Simulation summary

- O-covered Ir(111) (0.25 ML, fcc sites, 2×2), surface O atom (bonded to Ir, and to Hf of the adsorbate; 0.8 Å above the adsorbate-free surface's top heavy atom) beside intact adsorbed HfI4, adsorbed at a surface density of 0.98 × 10¹⁴ per cm²: r²SCAN ΔSCF on r²SCAN+rVV10 geometries (remark: its lab check passed, but had no case like this; partly dissociated, with a bond stretched by over 18%; at best metastable, as a reacted form is lower; a bond of the surface opens) binding energy of the O 1s photoemission line (zero at the Fermi level, calibrated using one measured line) 529.14 eV
- amorphous InGaZnO4 of low density (4.75 g/cm³), O atom (bonded to 2 In and 1 Ga; 3.75 Å from the defect) at an O vacancy holding one H (charge -1; as H on metal; the missing O was bonded to 3 In; nearest metals In at 1.6 Å, In at 1.9 Å, In at 2.1 Å, Zn at 3.0 Å and Zn at 3.3 Å): HSE06 on r²SCAN geometries (remark: such values missed their lab check; a learned potential made the glass; it may ionize in a larger cell; metals trap two of the electrons, and in HSE06 such forms are almost never as stable as charge +1) ¹⁷O C_Q -4.10 MHz